Ti4C3N [R-3m] | DFT (r2SCAN) | formation energy per atom: -1.2 eV/atom